Computed values

Compound  Symmetry  System  Method  Remark  Result
bare Cu(100)  -  C atom (bonded to O and 2 C, and to Cu of the surface; C-O 1.44 Å, C-C 1.47 to 1.51 Å, C-surface Cu 2.00 Å) of intact adsorbed hexafluoroacetylacetone (enol), coverage 0.99 per nm²  PBEsol ΔSCF on r²SCAN+rVV10 geometries  not checked against measurements  core-level C 1s binding-energy shift (relative to C bonded to O and 2 C in gaseous Hhfac, 1.31, 1.36 and 1.52 Å from its heavy neighbours, after adding the adsorbate-free surface's work function) -4.04 eV
amorphous InGaZnO4 surface at a coverage of 6.9 OH per nm²  -  C atom (in C3H10NOSn; bonded to 3 H and N; one of 2 alike) of the adsorbed product of the step O-SnMe(NMe2)2* + H2O → O-SnMe(NMe2)(OH)* + HNMe2 (earlier: SnMe(NMe2)3 binds at O-H and loses NMe2 as HNMe2), θ = 0.86 nm⁻²  r²SCAN ΔSCF on r²SCAN+rVV10 geometries  not checked against measurements; one small patch, and a learned potential made the glass; the surface is metastable, as it has a lower form; the product may have lower forms  core-level C 1s binding-energy shift (relative to C bonded to 3 H and N in gaseous SnMe(NMe2)3) -0.20 eV; initial-state part of the C 1s shift (relative to C bonded to 3 H and N in gaseous SnMe(NMe2)3) 0.68 eV; final-state (screening) part of the C 1s shift (relative to C bonded to 3 H and N in gaseous SnMe(NMe2)3) -0.88 eV
α-cristobalite-type SiO2(101) with a surface fluorine concentration of 4.9 × 10¹⁸ atoms m⁻²  -  C atom (in C9H17N2Zr; bonded to H, 2 C and Zr; one of 5 alike) of reacted ZrCp(NMe2)3 (split into C9H17FN2Zr (with F from the slab, with no bond to the surface) and C2H6N (on Si)), θ = 0.61 nm⁻²  PBEsol ΔSCF on r²SCAN+rVV10 geometries  not checked against measurements; other products may be lower  core-level shift of C 1s relative to C bonded to H, 2 C and Zr in gaseous ZrCp(NMe2)3 0.40 eV
OH-terminated bixbyite In2O3(111) with a bridging OH density of 3.4 nm⁻²  -  C atom (in C2F3O2; bonded to 3 F and C) of the adsorbed product of the step OH* + CF3COOH → O2CCF3* + H2O, θ = 0.56 nm⁻²  r²SCAN ΔSCF on r²SCAN+rVV10 geometries  not checked against measurements; the product may have lower forms  C 1s CLS vs. the C site with 3 F and one C as bonded neighbors in gas-phase CF3COOH -2.16 eV; initial-state contribution to the C 1s core-level shift relative to C bonded to 3 F and C in gas-phase CF3COOH -0.84 eV; ΔBE_final-state(C 1s) vs. C bonded to 3 F and C in CF3COOH(g) -1.32 eV
bare Rh(111)  -  C atom (in C5H7O2; bonded to H and 2 C, and to Rh of the surface) of the adsorbed product of the step Cu(acac)2 → Cu(acac)* + acac*, coverage 1.01 per nm²  r²SCAN ΔSCF on r²SCAN+rVV10 geometries  not checked against measurements; the product may have lower forms  work-function-corrected C 1s binding energy shift vs. C with 4 bonded H neighbours in CH4 vapour (Φ of the adsorbate-free surface added) -1.89 eV; C 1s binding-energy shift excluding final-state relaxation, with the pre-adsorption surface work function added (reference: C bonded to 4 H in gas-phase CH4) 2.28 eV; final-state (FS) term of the C 1s CLS (ref. C bound to 4 H in CH4 gas, adsorbate-free surface WF added) -4.17 eV
unfunctionalized (10-10) face of ZnO in the wurtzite structure  -  C atom (in CH3O; bonded to 3 H and O) of the adsorbed product of the step MeOH → OMe* + H* (MeOH dissociates at a bond to H), θ = 0.75 nm⁻²  PBEsol ΔSCF on r²SCAN+rVV10 geometries  not checked against measurements; the product may have lower forms  C 1s binding energy shift relative to C bonded to 3 H and O in gas-phase methanol -1.69 eV
hydroxylated anatase TiO2(001), with 4.7 terminal OH per nm²  -  C atom (in C9H24N3Ti; bonded to 2 H, N and C; one of 3 alike) of the adsorbed product of the step O-H* + Ti(NEtMe)4 → O-Ti(NEtMe)3* + HNEtMe, coverage 0.78 per nm²  HSE06 ΔSCF on r²SCAN+rVV10 geometries  not checked against measurements; the real surface's full reconstruction is left out; the product may have lower forms  core-level C 1s binding-energy shift (relative to C bonded to 2 H, N and C in gaseous Ti(NEtMe)4) -0.14 eV
pristine (-111) facet of m-HfO2  -  C atom (bonded to H and 2 C; one of 4 alike) of intact adsorbed benzotriazole, θ = 0.76 nm⁻²  HSE06 ΔSCF on r²SCAN+rVV10 geometries  not checked against measurements; at best metastable, as a reacted form is lower; less sure, as electrons probably drifted into a level that the hole pulls down  core-level C 1s binding-energy shift (relative to C bonded to H and 2 C in gaseous benzotriazole, a mean over 4 such atoms) 0.31 eV
bare (111)-oriented aluminum surface  -  C atom (in C5H5; bonded to H and 2 C, and to Al of the surface) of the adsorbed product of the step CoCp2 → Co(C5H5)* + C5H5*, θ = 0.91 nm⁻²  r²SCAN ΔSCF on r²SCAN+rVV10 geometries  not checked against measurements; the product may have lower forms  work-function-corrected C 1s binding energy shift vs. C with 4 bonded H neighbours in CH4 vapour (Φ of the adsorbate-free surface added) -2.52 eV; C 1s binding-energy shift excluding final-state relaxation, with the pre-adsorption surface work function added (reference: C bonded to 4 H in gas-phase CH4) 1.24 eV; final-state (FS) term of the C 1s CLS (ref. C bound to 4 H in CH4 gas, adsorbate-free surface WF added) -3.76 eV
Ru(0001)-(1×1)-H with H in all fcc hollows  -  C atom (bonded to 3 H and N; one of 8 alike) of intact adsorbed Zr(NMe2)4, θ = 0.99 nm⁻²  PBEsol ΔSCF on r²SCAN+rVV10 geometries  not checked against measurements; partly dissociated, with a bond stretched by over 18%; a bond of the surface opens  core-level C 1s binding-energy shift (relative to C bonded to 3 H and N in gaseous Zr(NMe2)4, a mean over 8 such atoms, after adding the adsorbate-free surface's work function) -0.60 eV
alpha-aluminum oxide  R-3c  yttrium–carbon defect pair (Y_Al–C_Al), charge +1, atom: C with 3 O at 1.30 Å and 1 Y at 3.12 Å, part of the defect  HSE06 ΔSCF on r²SCAN geometries  such values missed their lab check  ΔEB(C 1s) relative to C_Al (q = +1) 0.07 eV
surface-hydroxylated m-ZrO2(-111) (4.5 OH_br/nm²)  -  C atom (bonded to 3 H and C) of intact adsorbed BuOH, θ = 0.75 nm⁻²  r²SCAN ΔSCF on r²SCAN+rVV10 geometries  not checked against measurements; a bond of the surface opens  core-level C 1s binding-energy shift (relative to C bonded to 3 H and C in gaseous BuOH) -0.66 eV; initial-state part of the C 1s shift (relative to C bonded to 3 H and C in gaseous BuOH) 0.52 eV; final-state (screening) part of the C 1s shift (relative to C bonded to 3 H and C in gaseous BuOH) -1.18 eV
zinc-blende indium(III) phosphide  -  hydrogen–carbon defect pair (H_i–C_P), charge 0, atom: C with 1 H at 1.11 Å and 3 In at 2.22 Å, part of the defect  PBEsol ΔSCF on r²SCAN geometries  such values missed their lab check; one k-point can split like atoms by about 0.3 eV  ΔEB(C 1s) relative to C_P (q = -1) 0.31 eV
bare (110)-oriented molybdenum surface  -  C atom (bonded to H and 2 C, and to Mo of the surface; one of 2 alike) of intact adsorbed CoCp2, θ = 0.89 nm⁻²  RPBE ΔSCF on r²SCAN+rVV10 geometries  not checked against measurements; partly dissociated, with a bond stretched by over 18%  work-function-corrected C 1s binding energy shift vs. C with 4 bonded H neighbours in CH4 vapour (Φ of the adsorbate-free surface added) -2.69 eV
bare AlN(10-10)  -  C atom (in C5H2F5O2; bonded to 3 F and C) of reacted hexafluoroacetylacetone (enol) (split into C5H2F5O2 (on Al and N) and F (on Al)), coverage 1.08 per nm²  r²SCAN ΔSCF on r²SCAN+rVV10 geometries  not checked against measurements; other products may be lower; less sure, as electrons probably drifted into a level that the hole pulls down  C 1s XPS chemical shift vs. gas-phase Hhfac (reference C bound to 3 F and C, heavy-neighbor distances 1.34, 1.34, 1.34 and 1.52 Å) -1.83 eV; final-state (screening) part of the C 1s shift (relative to C bonded to 3 F and C in gaseous Hhfac, 1.34, 1.34, 1.34 and 1.52 Å from its heavy neighbours) -1.81 eV
hydroxylated β-Ga2O3(010) surface with 5.8 terminal and 5.8 bridging OH groups per nm²  -  C atom (in C2H6GaO; bonded to 3 H and C) of the adsorbed product of the step O-GaEt2* + H2O → O-GaEt(OH)* + C2H6 (earlier: GaEt3 binds at O-H and loses Et as C2H6), θ = 0.73 nm⁻²  r²SCAN ΔSCF on r²SCAN+rVV10 geometries  not checked against measurements; the product may have lower forms  C 1s CLS (zero at C attached to 3 H and C in gas-phase Et3Ga) -0.29 eV; initial-state part of the C 1s shift (relative to C bonded to 3 H and C in gaseous GaEt3) 0.63 eV; final-state C 1s core-level shift contribution relative to the C bonded to 3 H and C in free GaEt3 molecules -0.92 eV
bare NiSi (010) substrate (Pnma axes, b < a, c)  -  C atom (bonded to H and 2 C; one of 2 alike) of adsorbed MgCp2 (with a ligand detached from its metal), θ = 0.89 nm⁻²  r²SCAN ΔSCF on r²SCAN+rVV10 geometries  not checked against measurements; the thin slab distorts; the surface is metastable, as it has a lower form; partly dissociated, with a bond stretched by over 18%; at best metastable, as a reacted form is lower  core-level C 1s binding-energy shift (relative to C bonded to H, 2 C and Mg in gaseous MgCp2, after adding the adsorbate-free surface's work function) -0.85 eV; initial-state part of the C 1s shift (relative to C bonded to H, 2 C and Mg in gaseous MgCp2, after adding the adsorbate-free surface's work function) 1.57 eV; final-state (screening) part of the C 1s shift (relative to C bonded to H, 2 C and Mg in gaseous MgCp2, after adding the adsorbate-free surface's work function) -2.42 eV
bare Pt(111)  -  C atom (bonded to 3 H and C; C-C 1.51 Å) of intact adsorbed acetylacetone (enol), coverage 0.94 per nm²  r²SCAN ΔSCF on r²SCAN+rVV10 geometries  not checked against measurements  core-level C 1s binding-energy shift (relative to C bonded to 3 H and C in gaseous Hacac, 1.50 Å from its heavy neighbour, after adding the adsorbate-free surface's work function) -1.04 eV; initial-state part of the C 1s shift (relative to C bonded to 3 H and C in gaseous Hacac, 1.50 Å from its heavy neighbour, after adding the adsorbate-free surface's work function) 1.15 eV; final-state (screening) part of the C 1s shift (relative to C bonded to 3 H and C in gaseous Hacac, 1.50 Å from its heavy neighbour, after adding the adsorbate-free surface's work function) -2.19 eV
NH2/H-terminated Si(100)-(2×1) (one of each per dimer, all NH2 on the same side of the dimer row)  -  C atom (bonded to 3 H and N; one of 8 alike) of intact adsorbed Zr(NMe2)4, θ = 0.85 nm⁻²  r²SCAN ΔSCF on r²SCAN+rVV10 geometries  not checked against measurements  C 1s core-level binding-energy shift relative to C bonded to 3 H and N in gaseous Zr(NMe2)4, averaged over 8 such atoms -1.18 eV; initial-state part of the C 1s shift (relative to C bonded to 3 H and N in gaseous Zr(NMe2)4, a mean over 8 such atoms) -0.21 eV; final-state contribution to the C 1s core-level binding-energy shift relative to C bonded to 3 H and N in gas-phase Zr(NMe2)4, averaged over 8 such atoms -0.97 eV
4H-SiC  P63mc  vanadium (V, which isn't a vacancy) on Si's site next to interstitial H, 4H polytype, charge +2, on the Si site with 4 C at 1.88 to 1.89 Å, atom: C with 1 H at 1.09 Å and 3 Si at 1.87 Å, 1.1 Å from the defect  HSE06 ΔSCF on r²SCAN geometries  such values missed their lab check; it made C-H's shift too negative  ΔEB(C 1s) relative to the same site in the perfect lattice 0.98 eV; C 1s core-level binding energy shift relative to the average over C sites in the perfect crystal 1.00 eV
bare CoSi2(111), ending in a Si-Co-Si trilayer  -  C atom (bonded to H and 2 C; one of 4 alike) of intact adsorbed HfCp(NMe2)3, coverage 0.91 per nm²  r²SCAN ΔSCF on r²SCAN+rVV10 geometries  not checked against measurements; partly dissociated, with a bond stretched by over 18%; the hole is probably overscreened in this small cell; a charge-transfer final state, so the main line may lie higher  core-level C 1s binding-energy shift (relative to C bonded to H, 2 C and Hf in gaseous HfCp(NMe2)3, after adding the adsorbate-free surface's work function) -0.63 eV; final-state (screening) part of the C 1s shift (relative to C bonded to H, 2 C and Hf in gaseous HfCp(NMe2)3, after adding the adsorbate-free surface's work function) -1.19 eV
hydroxylated h-La2O3(0001) with 10.0 OH nm⁻²  -  C atom (in C2H6In; bonded to 3 H and In; one of 2 alike) of the adsorbed product of the step O-H* + InMe3 → O-InMe2* + CH4, θ = 0.83 nm⁻²  r²SCAN ΔSCF on r²SCAN+rVV10 geometries  not checked against measurements; one of several forms of this termination; the surface is metastable, as it has a lower form; the product may have lower forms; a little less sure, as it converged slowly  C 1s CLS (ref.: C bonded to 3 H and In in InMe3 gas) -1.35 eV; final-state contribution to the C 1s core-level shift vs. C bonded to 3 H and In in gas-phase InMe3 -1.02 eV
clean Cu2O(111)  -  C atom (in C3H9Si; bonded to 3 H and Si, and to Cu of the surface) of reacted SiMe3Cl (split into C3H9Si (on Cu and O) and Cl (on Cu)), θ = 0.81 nm⁻²  PBEsol ΔSCF on r²SCAN+rVV10 geometries  not checked against measurements; another termination may be more stable; the surface is metastable, as it has a lower form; includes a rearrangement of the slab; other products may be lower  C 1s photoelectron line shift in binding energy, with C coordinated to 3 H and one Si in TMCS vapor set to zero -0.52 eV
bare (110)-oriented tantalum surface  -  C atom (in C8H10O2Ru; bonded to 3 C and Ru; one of 2 alike) of the adsorbed product of the step Ru(dmbd)(CO)3 → Ru(dmbd)(CO)2* + CO* (dmbd = 2,3-dimethylbutadiene), θ = 0.81 nm⁻²  PBEsol ΔSCF on r²SCAN+rVV10 geometries  not checked against measurements; the product may have lower forms  core-level C 1s binding-energy shift (relative to C bonded to 3 C and Ru in gaseous Ru(dmbd)(CO)3, after adding the adsorbate-free surface's work function) -1.65 eV
SiO2 on the polar faces of 4H-SiC  -  C atom (bonded to 4 Si at 1.86 to 1.90 Å; 3.2 Å from the defect's centre; 0.7 Å into the 4H-SiC from the interface at the C face (000-1) of 4H-SiC) at Si on C's site (charge 0; 0.4 Å into the 4H-SiC from the interface at the C face (000-1) of 4H-SiC) in a stack  PBEsol ΔSCF on HSE06 geometries  atoms' shifts narrowly missed their lab check; one small model of the interface  ΔEB(C 1s) relative to the same atom in the defect-free system -0.02 eV; C 1s chemical shift due to initial-state effects, relative to the same atom in the defect-free system 0.06 eV; contribution of final-state screening to the carbon 1s XPS shift compared with the same atom without the defect -0.08 eV
bare Ge(100), with buckled dimers (p(2×2))  -  C atom (bonded to 2 C and O) of intact adsorbed hexafluoroacetylacetone (enol), coverage 0.78 per nm²  PBEsol ΔSCF on r²SCAN+rVV10 geometries  not checked against measurements; less sure, as electrons probably drifted into a level that the hole pulls down  C 1s binding energy shift relative to C bonded to O and 2 C in gas-phase Hhfac (heavy-atom neighbors at 1.23, 1.43 and 1.54 Å) -3.47 eV
clean GaN(10-10)  -  C atom (bonded to 3 H and Pt; C-Pt 2.04 Å; one of 2 alike) of intact adsorbed Pt(MeCp)Me3, θ = 1.01 nm⁻²  r²SCAN ΔSCF on r²SCAN+rVV10 geometries  not checked against measurements; partly dissociated, with a bond stretched by over 18%; at best metastable, as a reacted form is lower  core-level C 1s binding-energy shift (relative to C bonded to 3 H and Pt in gaseous Pt(MeCp)Me3) -0.32 eV; initial-state part of the C 1s shift (relative to C bonded to 3 H and Pt in gaseous Pt(MeCp)Me3) 0.92 eV; final-state (screening) part of the C 1s shift (relative to C bonded to 3 H and Pt in gaseous Pt(MeCp)Me3) -1.24 eV
clean NiAl(110)  -  C atom (bonded to H and 2 C, and to Ni of the surface) of adsorbed MgCp2 (with a ligand detached from its metal), θ = 1.08 nm⁻²  PBEsol ΔSCF on r²SCAN+rVV10 geometries  not checked against measurements; partly dissociated, with a bond stretched by over 18%  core-level C 1s binding-energy shift (relative to C bonded to H, 2 C and Mg in gaseous MgCp2, after adding the adsorbate-free surface's work function) -1.13 eV
zinc-blende boron nitride  -  carbon–carbon defect pair (C_B–C_B), charge 0, atom: C with 3 N at 1.47 Å and 1 C at 1.53 Å, part of the defect  PBEsol ΔSCF on r²SCAN geometries  such values missed their lab check  ΔEB(C 1s) relative to C_N (q = -1) 7.45 eV
Si0.5Ge0.5(100)-(2×1):Cl with one Cl per dimer atom  -  C atom (in CH3; bonded to 3 H, and to Ge of the surface) of reacted AlMe2(OiPr) (split into C4H10AlClO (with Cl from the slab, with no bond to the surface) and CH3 (on Ge)), θ = 0.82 nm⁻²  HSE06 ΔSCF on r²SCAN+rVV10 geometries  not checked against measurements; one random arrangement of the alloy; other products may be lower  ΔEB(C 1s) relative to gaseous Me2AlOiPr (reference C bound to 3 H and Al) -0.05 eV
bare (111)-oriented iridium surface  -  C atom (bonded to 3 H and C; one of 4 alike) of intact adsorbed Zr(NEtMe)4, θ = 0.63 nm⁻²  PBEsol ΔSCF on r²SCAN+rVV10 geometries  not checked against measurements; a charge-transfer final state, so the main line may lie higher  core-level C 1s binding-energy shift (relative to C bonded to 3 H and C in gaseous Zr(NEtMe)4, after adding the adsorbate-free surface's work function) 0.14 eV
θ-TaN(0001), with a full layer of NH in the places of the next N  -  C atom (in C3H9Si; bonded to 3 H and Si; one of 3 alike) of the adsorbed product of the step N-H* + SiMe3(NMe2) → N-SiMe3* + HNMe2, coverage 1.12 per nm²  r²SCAN ΔSCF on r²SCAN+rVV10 geometries  not checked against measurements; an idealized termination; the program warned about the relaxation's electronic state; the slab is probably too thin, so it may be 0.4 eV off; the product may have lower forms; the hole is probably overscreened in this small cell  core-level C 1s binding-energy shift (relative to C bonded to 3 H and Si in gaseous SiMe3(NMe2), after adding the adsorbate-free surface's work function) -2.23 eV; screening part of the carbon 1s core-level shift measured from C with 3 H and one Si as bonded neighbours in SiMe3(NMe2) vapour (aligned to the vacuum level by adding the adsorbate-free work function) -1.68 eV